Simulation summary

r2SCAN predicts that ordered Sr₀.₇₅Ca₀.₂₅RuP (I4mm) (remark: doubtful: the cell and its end members may not have kept one structure) has an energy of mixing from SrRuP and CaRuP in the P4/nmm structure of -0.302 meV/atom.